According to HSE06 on r2SCAN geometries, an O atom (bonded to 1 In, 1 Ga and 1 Zn at 1.82 to 2.26 Å) in low-density non-crystalline InGaZnO₄ (mass density 5.53 g/cm³) (defect-free quenched configuration #2) (remark: such values missed their lab check; a learned potential made the glass) has a ¹⁷O quadrupole coupling constant (C_Q) of 4.99 MHz. At the ωB97M-V//r2SCAN+rVV10 level, the reaction O-H* + (O)2Si(SiCl3)Cl* → (O)3Si(SiCl3)* + HCl (later ligand exchange; following O-H* + Si2Cl6 → O-Si(SiCl3)Cl2* + HCl and then O-H* + O-Si(SiCl3)Cl2* → (O)2Si(SiCl3)Cl* + HCl; the grafted Si is bonded to two O of the surface; SiCl3 = trichlorosilyl) on a-SiO₂ with 4.1 OH/nm² (in-plane supercell area 1.45 nm²) (remark: r2SCAN+rVV10 missed its lab check on barriers; may be largely strain; one patch of a glass that a learned potential made) shows a barrier height of 2.84 eV and a backward barrier from the adsorbed products of 1.01 eV.